compound & symmetry & system & functional & calculated widest gap near the Fermi level [eV] & calculated gap between filled and empty levels [eV] \\
\hline
Al5P4Sb & R3m, No. 160 & arsenic atom occupying a phosphorus lattice site (site 1 of 4), 1 of 12 replaced & GW (G0W0@r2SCAN) & 0.784 & 0.784 \\